Simulation summary

r2SCAN+rVV10 run on Rb2AgAlSb2 [Ibam] finished: formation energy per atom = -0.44 eV/atom
r2SCAN+U run on K2Cu2(SeO3)3 [C2/m] finished: formation energy per atom = -1.20 eV/atom
r2SCAN+rVV10 run on Th3P4-type Nd3Se4 finished: formation energy per atom = -2.17 eV/atom
DFT (r2SCAN) run on SrY5P2S4 [P63/mmc, No. 194] finished: formation energy per atom = -2.19 eV/atom
DFT (r2SCAN) run on Re3OsCu [P-3m1] finished: formation energy per atom = 0.05 eV/atom
DFT (r2SCAN) run on Cd2TaNbO6 [Ima2, No. 46] finished: formation energy per atom = -2.33 eV/atom
DFT (r2SCAN) run on TaB [Pnma, No. 62] finished: formation energy per atom = -0.88 eV/atom
r2SCAN+rVV10 run on Cs3(P2O2F10)(PF6) [P-1, No. 2] finished: formation energy per atom = -2.85 eV/atom
DFT (r2SCAN) run on MgHfS3 [R3c, No. 161] finished: formation energy per atom = -1.69 eV/atom
DFT (r2SCAN) run on MgAlRhO4 [Imma, No. 74] finished: formation energy per atom = -2.35 eV/atom
DFT (r2SCAN) run on HfTiO [Cmmm, No. 65] finished: formation energy per atom = -1.85 eV/atom
DFT (r2SCAN) run on MgHf2Co2CuSb3 [P3m1, No. 156] finished: formation energy per atom = -0.53 eV/atom
hybrid DFT (HSE06) run on NbPtGa [F-43m, No. 216] finished: formation energy per atom = -0.76 eV/atom
r2SCANh run on LaAgTi2O6 [Cmmm, No. 65] finished: formation energy per atom = -3.06 eV/atom
r2SCAN+rVV10 run on In8Te12S3 [C2/c, No. 15] finished: formation energy per atom = -0.46 eV/atom
hybrid DFT (HSE06) run on KMgAl2P3 [P63mc, No. 186] finished: formation energy per atom = -0.65 eV/atom